Task: estimate the v2-sregTM result for S_Cl in orthorhombic UPO₄Cl (space group #63) (1 in 4).
Answer: total spin moment ms of the cell 7 Bohr magnetons and maximum spin magnetic moment on a single atom 1.902 Bohr magnetons

Task: estimate the r²SCAN result for a neutral In-on-As antisite (site 4 of 5) in In6As5Sb (space group C2) (36-atom cell) (remark: doubtful: the moment doesn't fit the electron count, so bands are partly filled on this k-mesh).
Answer: total spin moment ms of the cell 0.506 Bohr magnetons and maximum spin magnetic moment on a single atom 0.077 Bohr magnetons

Q: What does optB86b-vdW give for Pb substituting for In in Li2InAlSe4 (space group I-42m) (1 in 4) (remark: doubtful)?
A: The total spin moment ms of the cell is 0.022 Bohr magnetons and the maximum spin magnetic moment on a single atom is 0.003 Bohr magnetons.

Q: What does r²SCAN+rVV10 give for Ti_In in tetragonal AgCd₂InS₄ (space group #121) (1 in 5)?
A: The total spin moment ms of the cell is 0.918 Bohr magnetons and the maximum spin magnetic moment on a single atom is 0.733 Bohr magnetons.

Task: estimate the HISS result for Pb_In in a sheet of ordered In₀.₅Ga₀.₅Se₀.₅Te₀.₅ (1 in 9) (remark: doubtful).
Answer: total spin moment ms of the cell 1 Bohr magnetons

Q: What does GGA-PBEsol give for a neutral Ca vacancy in Ca2NH (space group Fd-3m) (32-atom cell)?
A: The total spin moment ms of the cell is 2 Bohr magnetons and the maximum spin magnetic moment on a single atom is 0.499 Bohr magnetons.

Q: What does GGA-PBEsol give for Va_O[0] (site 1 of 4) in monoclinic ZrVO₄ (space group #12) (36-atom cell)?
A: The total spin moment ms of the cell is 8 Bohr magnetons and the maximum spin magnetic moment on a single atom is 1.065 Bohr magnetons.

Q: What does BEEF-vdW give for Va_Sn[0] in tetragonal FeCoSn₄ (space group #97) (24-atom cell) (remark: doubtful)?
A: The total spin moment ms of the cell is 10.33 Bohr magnetons.

Task: estimate the r²SCAN+D3(BJ)-ATM result for Va_V[0] in CrVO4-type PVO₄ (36-atom cell) (remark: not the ground state).
Answer: total spin moment ms of the cell 7 Bohr magnetons and maximum spin magnetic moment on a single atom 1.626 Bohr magnetons

Task: estimate the r²SCAN result for a neutral Ar interstitial in Ca2MnBr6 (space group P-31m) (27-atom cell).
Answer: total spin moment ms of the cell 15 Bohr magnetons and maximum spin magnetic moment on a single atom 4.572 Bohr magnetons

Task: estimate the GGA-PBEsol result for Na_Nb in fergusonite YNbO₄ (1 in 4).
Answer: total spin moment ms of the cell 4 Bohr magnetons and maximum spin magnetic moment on a single atom 0.541 Bohr magnetons

Task: estimate the optPBE-vdW result for Fe_Ni in cubic Mg₃NiO₄ (space group #221) (1 in 8) (remark: doubtful: the moment doesn't fit the electron count, so bands are partly filled on this k-mesh).
Answer: total spin moment ms of the cell 2.197 Bohr magnetons and maximum spin magnetic moment on a single atom 3.334 Bohr magnetons

Q: What does TASK give for Hf_Y in monoclinic KYSiS₄ (space group #4) (1 in 4)?
A: The total spin moment ms of the cell is 1 Bohr magnetons and the maximum spin magnetic moment on a single atom is 0.651 Bohr magnetons.

Q: What does r²SCAN give for a neutral Sc vacancy (site 2 of 3) in Sc2InN3 (space group Pmmm) (48-atom cell) (remark: doubtful: the moment doesn't fit the electron count, so bands are partly filled on this k-mesh)?
A: The total spin moment ms of the cell is 2.268 Bohr magnetons and the maximum spin magnetic moment on a single atom is 0.372 Bohr magnetons.

Q: What does BLYP give for In_W in scheelite-type BaWO₄ (1 in 8)?
A: The total spin moment ms of the cell is 3 Bohr magnetons and the maximum spin magnetic moment on a single atom is 0.667 Bohr magnetons.

Q: What does r²SCAN+SOC give for Cu_Li (site 2 of 2) in hexagonal LiO (space group #194) (25% Cu)?
A: The total spin moment ms of the cell is 1.996 Bohr magnetons, the maximum spin magnetic moment on a single atom is 0.720 Bohr magnetons and the largest single-atom μ_orb (magnitude) is 0.032 Bohr magnetons.

Q: What does r²SCAN give for Sn substituting for Se in Ag3NO3Se (space group R3c) (1 in 4) (remark: doubtful)?
A: The total spin moment ms of the cell is 2 Bohr magnetons.

Q: What does r²SCAN+rVV10 give for Va_Sn[0] in orthorhombic RaAg₂SnS₄ (space group #23) (32-atom cell) (remark: doubtful: the moment doesn't fit the electron count, so bands are partly filled on this k-mesh)?
A: The total spin moment ms of the cell is 2.262 Bohr magnetons and the maximum spin magnetic moment on a single atom is 0.341 Bohr magnetons.

Q: What does GGA-PBEsol give for a neutral Ce vacancy (18-fold site) in CePt4B (space group P6/mmm) (36-atom cell)?
A: The total spin moment ms of the cell is 2.399 Bohr magnetons and the maximum spin magnetic moment on a single atom is 0.465 Bohr magnetons.

Task: estimate the r²SCAN+D3(BJ) result for Ta_Cd in stannite Cu₂CdSiTe₄ (20% Ta).
Answer: total spin moment ms of the cell 0.999 Bohr magnetons and maximum spin magnetic moment on a single atom 0.642 Bohr magnetons

Q: What does r²SCAN+rVV10 give for Hf_Bi in a sheet of NiBi₂F₈ (1 in 6) (remark: not the ground state)?
A: The total spin moment ms of the cell is 5 Bohr magnetons and the maximum spin magnetic moment on a single atom is 1.537 Bohr magnetons.

Task: estimate the WC result for C_O in scheelite-type LuVO₄ (space group #88) (1 in 16).
Answer: total spin moment ms of the cell 2 Bohr magnetons

Task: estimate the r²SCAN+rVV10 result for a neutral O vacancy (site 1 of 5) in Ni2VPO7 (space group Cm) (33-atom cell).
Answer: total spin moment ms of the cell 12 Bohr magnetons and maximum spin magnetic moment on a single atom 1.680 Bohr magnetons

Task: estimate the rVV10 result for Va_Te[0] (next to 2 Hf and 1 Zr) in monoclinic ordered Hf₀.₅Zr₀.₅Se₁.₅Te₀.₅ (space group #6) (24-atom cell) (remark: doubtful: the moment doesn't fit the electron count, so bands are partly filled on this k-mesh).
Answer: total spin moment ms of the cell 0.728 Bohr magnetons and maximum spin magnetic moment on a single atom 0.106 Bohr magnetons